amorphous InGaZnO4 (a-InGaZnO4), In atom (bonded to 5 O; 3.81 Å from the defect) at an O vacancy holding one H (charge -1; as H on metal; the missing O was bonded to 1 In, 1 Ga and 1 Zn; nearest metals In at 1.5 Å, Ga at 1.6 Å, Ga at 2.6 Å, Ga at 3.5 Å and Ga at 3.6 Å) by LAK on r2SCAN geometries (remark: such values missed their lab check, which had only other elements; a learned potential made the glass; the structure isn't a minimum in HSE06; metals trap two of the electrons, and in HSE06 such forms are almost never as stable as charge +1) => indium-115 quadrupolar coupling C_Q 268 MHz